Calculated properties

[r²SCAN] Ba2HfPbO6 [P4/mmm], +1.2% uniaxial strain along [001]: electron effective mass = 0.20 electron masses
[LAK] Au3Se2 [P-421m] (remark: doubtful: it includes the strain energy of another functional's geometry): formation energy = 0.17 eV per atom
[AM05] Tl2ClBr [P4mm]: calculated smallest direct gap = 2.015 eV
[MACE-MPA-0 (machine-learned potential)] ThCd2 [P6/mmm] (remark: without LO-TO splitting): highest zone-center phonon = 132 cm⁻¹
[GGA-PBEsol] FeScO3 [R32], using the FeAlO3 cell parameters: magnetic moment = 0.20 μB per atom
[CHGNet 0.3.0 (machine-learned potential)] SnPb3S4 [Cmmm] (remark: without LO-TO splitting): highest zone-center phonon = 243 cm⁻¹
[MACE-MPA-0 (machine-learned potential)] SnO2 [Pbcn], on the lattice of TiO2: lowest optical phonon at the zone centre (negative if imaginary) = 100.5 cm⁻¹
[B3LYP] SiGe [Pmma]: calculated smallest direct gap = 1.859 eV